* Sn2TiZr5 (space group I4/mmm): HSE12s (remark: without LO-TO splitting) ω_max(Γ) 202 1/cm
* AlAs3Ga4Sb2 (space group R3m): DFT-PBEsol ΔE_f -0.2 eV atom⁻¹
* InLaSe2 (space group P21): PBE0 elastic-constant Debye temperature T_D 224.7 K
* CsI5Na4 (space group Immm): DFT-r2SCAN computed band gap E_g 4.1 eV
* GeSi7 (space group P3m1), (10-10) plane strained biaxially by -1.5%, remaining dimensions unchanged: DFT-HSE06 computed lowest direct band-gap energy E_dir 1.500 eV
* GeIrLiZr (space group F-43m): TM electron effective mass 0.49 m0
* AsBr2CaClPb2 (space group P4/mmm): DFT-HSE06 V/N 32 Å3/atom
* Al2AsGaN2 (space group P3m1): PET-OMat-S (machine-learned potential) Voigt–Reuss–Hill shear modulus 46.62 GPa, polycrystalline Young's modulus (Hill) 123.4 GPa, elastic stiffness constant C11 167.4 GPa, elastic stiffness constant C12 67.43 GPa, elastic stiffness constant C13 93.51 GPa, elastic stiffness constant C33 223.8 GPa
* AgSn2 (space group Fm-3m), under biaxial strain of +0.8% in the (111) plane: DFT-r2SCAN strain-induced change in total energy 0.069 meV/atom, average in-plane stress (tensile positive) -0.079 GPa
* CsRbSF6 (space group P3m1): DFT-HSE06 electron effective mass 0.90 m0
* Co2NiTi (space group P4/mmm): DFT-PBEsol v_L (polycrystal) 6.581 km s⁻¹, polycrystalline shear wave velocity 3.603 km s⁻¹, elastic-constant Debye temperature T_D 534.9 K
* K2Na2MgZn3P4 (space group Fmm2): DFT-HSE06 computed band gap E_g 1.6 eV
* HfSSe (space group P3m1): r2SCAN+D3(BJ) computed band gap E_g 0.7 eV
* MgRhZn (space group Amm2): PET-OMAD-S (machine-learned potential) bulk elastic modulus 117 GPa
* Al5As3PSb (space group Imm2): DFT-PBEsol ΔE_f -0.4 eV atom⁻¹
* CdPb4Te5 (space group I4/m): TM V/N 32 Å3/atom
* Cu2GeS2SeTeZn (space group Cm): r2SCAN0 V/N 21 Å3/atom
* Hf3Si5 (space group P-62m): LAK D(E) averaged from about 0.2 eV below to about 0.2 eV above E_F 0.456 states/eV per atom
* Cu4ErIn (space group F-43m): DFT-PBEsol total magnetic moment per atom 0.4 μB/atom
* La2NiPdSb2 (space group P-6m2): DFT-PBEsol lowest ω_opt(Γ) (< 0 if imaginary) -49.31 1/cm
* In2Sr3Zn (space group P4/mmm): DFT-r2SCAN V/N 32 Å3/atom
* La3P2Se (space group Immm): DFT-PBEsol elastic-constant Debye temperature T_D 309.7 K
* SnTe6Ti (space group Pm): OFR2 D(E) averaged from about 0.2 eV below to about 0.2 eV above E_F 0.520 states/eV per atom
* Al3Cu2 (space group P-3m1): DFT-PBEsol (remark: without LO-TO splitting) ω_max(Γ) 355 1/cm